Computed values

ωB97X-D3(BJ) gives the gas-phase oxidative addition RhCp + HF → RhHCpF a Hirshfeld charge on the Rh in the first reactant of 0.23 e, a F-H distance (reacting bond in the second reactant) of 0.93 Å, a F-H Mayer bond order (reacting bond in the second reactant) of 0.97 and a Hirshfeld charge on the F in the second reactant of -0.22 e.